orthorhombic ZnPtPd [Cmcm, no. 63]
functional: r²SCAN
electric field gradient Vzz at Pt: 5.51 ×10²¹ V/m²
asymmetry parameter of the electric field gradient at Pt: 0.21

monoclinic Be₂Ge₂As₃P [C2, no. 5]
functional: r²SCAN
square root of the a-axis mean-square displacement of As at 298 K: 0.075 Å
rms vibrational amplitude of As in the b direction at 298 K: 0.076 Å
r.m.s. amplitude of thermal vibration of As along the c-axis at T = 298 K: 0.076 Å
square root of the a-axis mean-square displacement of P at 298 K: 0.076 Å
rms vibrational amplitude of P in the b direction at 298 K: 0.076 Å
r.m.s. amplitude of thermal vibration of P along the c-axis at T = 298 K: 0.076 Å